Computed values

crystal; functional; remark; result
2D heterostructure PbBi₂Te₄/WSe₂; r²SCAN+rVV10 with HSE06 band edges; this method failed a lab check: barrier for holes; hole barrier from WSe₂ into PbBi₂Te₄ 0.316 eV
2D heterostructure SnSb₂Te₄/Bi₂Te₃; r²SCAN+rVV10 with HSE06 band edges; "unreliable, as it has next to no gap; this method failed a lab check: barrier for holes"; hole barrier from Bi₂Te₃ into SnSb₂Te₄ -0.601 eV
2D heterostructure WTeSe/GaSe; r²SCAN+rVV10 with HSE06 band edges; this method failed a lab check: barrier for holes; hole barrier from GaSe into WTeSe -0.923 eV
2D heterostructure MgBr₂/PtO₂; r²SCAN+rVV10 with HSE06 band edges; this method failed a lab check: barrier for holes; hole barrier from PtO₂ into MgBr₂ -0.187 eV
2D heterostructure HfSe₂/GaSe; r²SCAN+rVV10 with HSE06 band edges; this method failed a lab check: barrier for holes; hole barrier from GaSe into HfSe₂ -0.479 eV
2D heterostructure ZrSe₂/WTeSe; r²SCAN+rVV10 with HSE06 band edges; this method failed a lab check: barrier for holes; hole barrier from WTeSe into ZrSe₂ 0.530 eV
2D heterostructure LaOCl/ZrNBr; r²SCAN+rVV10 with HSE06 band edges; this method failed a lab check: barrier for holes; hole barrier from ZrNBr into LaOCl 1.05 eV
2D heterostructure HfNBr/PtSeS; r²SCAN+rVV10 with HSE06 band edges; this method failed a lab check: barrier for holes; hole barrier from PtSeS into HfNBr 0.288 eV
2D heterostructure PdSe₂/SnS; r²SCAN+rVV10 with HSE06 band edges; this method failed a lab check: barrier for holes; hole barrier from SnS into PdSe₂ 0.686 eV
2D heterostructure AlOCl/SiH; r²SCAN+rVV10 with HSE06 band edges; this method failed a lab check: barrier for holes; hole barrier from SiH into AlOCl 3.33 eV
2D heterostructure MoTe₂/Bi₂Te₃; r²SCAN+rVV10 with HSE06 band edges; "unreliable, as it has next to no gap; this method failed a lab check: barrier for holes"; hole barrier from Bi₂Te₃ into MoTe₂ -0.497 eV
2D heterostructure ZrS₂/PtSeS; r²SCAN+rVV10 with HSE06 band edges; this method failed a lab check: barrier for holes; hole barrier from PtSeS into ZrS₂ 0.250 eV